reconstructed variant of F-bearing amorphous Al2O3, one impact of a neutral 25 eV Ar atom, incident along the surface normal, on a trajectory passing 1.32 Å from the F atom 0.7 Å above the top and 1.45 Å from the Al atom 0.5 Å below the top, substrate at 0 K / r2SCAN molecular dynamics (remark: not checked against measurements; one trajectory, not a mean; a learned potential made the glass) / number of the slab's bonds left broken 0.00